Simulation summary

Task: estimate the MACE-MPA-0+D3(BJ) (machine-learned potential) result for Si substituting for C in K2NaAg3C6N6 (space group P-31m) (1 in 12).
Answer: substitutional energy 1.7 eV

Task: estimate the hybrid DFT (HSE06) result for a neutral vacant Ga site (VGa) (site 2 of 5) in orthorhombic ordered GaAs0.125Sb0.875 (space group Amm2) (cell size N_atoms = 32).
Answer: computed maximum gap around the Fermi energy 0.420 eV and computed gap between the highest occupied and lowest unoccupied levels 0.000 eV

Task: estimate the DFT (r2SCAN) result for 211 MAX phase AlTa2C.
Answer: E_form -0.6 eV/atom

Q: What does DFT (PBEsol) give for the (100) face of tetragonal TiCdNa2O4 (space group I-4) (d_slab = 10.2 Å)?
A: The ionisation energy is 6.0 eV.